Computed values

r2SCAN+rVV10 on rescaled r2SCAN geometries run on cubic palladium (Fm-3m), I trapped at a vacancy, equilibrated vacancies, P_HI = P_H2 = 1 bar, provided no compound phase forms (remark: not checked against measurements; run without spin, though r2SCAN would give the crystal moments) finished: log10 of the iodine solubility (atoms per host atom) at 100 °C = -10.3, log10 of the iodine solubility (atoms per host atom) at 400 °C = -7.8, log10 of the iodine solubility (atoms per host atom) at 800 °C = -6.5